{"formula": "La6AlSb2", "sg": "P-62m, no. 189", "case": "(10-10) surface plane, 7.3 Å thick film", "xc": "PET-OMAD-S (machine-learned potential)", "specific surface energy [J/m^2]": 0.70}
{"formula": "Ti3Ni2Si4", "sg": "C2/m, no. 12", "case": "(001) surface plane, 20.4 Å thick film", "xc": "DFT-LDA", "remark": "doubtful: it includes the strain energy of another functional's geometry", "specific surface energy [J/m^2]": 1.82}
{"formula": "Pd6InBi2", "sg": "P-62m, no. 189", "case": "(10-10) surface plane, 6.5 Å thick film", "xc": "HSE06 hybrid DFT", "remark": "doubtful: it includes the strain energy of another functional's geometry", "specific surface energy [J/m^2]": 0.97}
{"formula": "CuAl11", "sg": "C2/m", "case": "(100) surface, 14.5 Å film", "xc": "SevenNet-l3i5 (machine-learned potential)", "specific surface energy [J/m^2]": 0.60}
{"formula": "W2CoPt", "sg": "I4/mmm, no. 139", "case": "(100) surface plane, 9.4 Å thick film", "xc": "HSE03+SOC", "remark": "doubtful: it includes the strain energy of another functional's geometry", "specific surface energy [J/m^2]": 3.39}
{"formula": "PtCu3", "sg": "I4/mmm, no. 139", "case": "(100) surface plane, 9.3 Å thick film", "xc": "PET-OMat-S (machine-learned potential)", "specific surface energy [J/m^2]": 1.72}
{"formula": "Rb4PtAs2", "sg": "R-3m", "case": "(11-20) surface, 14.5 Å film", "xc": "AM05", "remark": "doubtful: it includes the strain energy of another functional's geometry", "specific surface energy [J/m^2]": 0.29}
{"formula": "ordered Mg0.2Cd0.8O", "sg": "I4/mmm, no. 139", "case": "(001) surface plane, 11.5 Å thick film", "xc": "HSE06 hybrid DFT", "specific surface energy [J/m^2]": 0.54}
{"formula": "Sr2RhZn", "sg": "R3m, no. 160", "case": "(11-20) surface plane, 8.6 Å thick film", "xc": "GGA-PBEsol", "specific surface energy [J/m^2]": 0.72}
{"formula": "GaAl3BAs5", "sg": "Imm2", "case": "(010) surface, 7.7 Å film", "xc": "PET-OMat-S (machine-learned potential)", "specific surface energy [J/m^2]": 0.64}
{"formula": "MgZr2", "sg": "C2/m, no. 12", "case": "(10-11) surface plane, 10.9 Å thick film", "xc": "SevenNet-l3i5 (machine-learned potential)", "specific surface energy [J/m^2]": 0.85}
{"formula": "CsMgI3", "sg": "P6_3/mmc, no. 194", "case": "(10-10) surface plane, 7.0 Å thick film", "xc": "PET-OMAD-S (machine-learned potential)", "specific surface energy [J/m^2]": 0.05}
{"formula": "Zn3SSe2", "sg": "Cc, no. 9", "case": "(010) surface plane, 17.6 Å thick film", "xc": "r2SCAN+D3(BJ)+SOC", "remark": "doubtful: it includes the strain energy of another functional's geometry", "specific surface energy [J/m^2]": 0.62}
{"formula": "Cs6AlSb3", "sg": "P2_1/m, no. 11", "case": "(010) surface plane, 6.4 Å thick film", "xc": "HSE06 hybrid DFT", "specific surface energy [J/m^2]": 0.18}
{"formula": "PdNiF2", "sg": "R-3m, no. 166", "case": "(11-20) surface plane, 7.1 Å thick film", "xc": "HSE06 hybrid DFT", "remark": "doubtful: it includes the strain energy of another functional's geometry", "specific surface energy [J/m^2]": 0.33}
{"formula": "Y5RhPd4", "sg": "P4/mmm, no. 123", "case": "(101) surface plane, 10.1 Å thick film", "xc": "HSE06 hybrid DFT", "remark": "doubtful: it includes the strain energy of another functional's geometry", "specific surface energy [J/m^2]": 1.37}